At the HSE06 at r2SCAN's lattice level, a phosphorus substitutional on carbon paired with a magnesium substitutional on silicon (P_C–Mg_Si) in 4H-SiC (4H polytype, charge 0, Cs but nearly C3v symmetry) shows a mean distance from Mg to 2 C neighbours (for the defect's Mg) of 2.026 Å.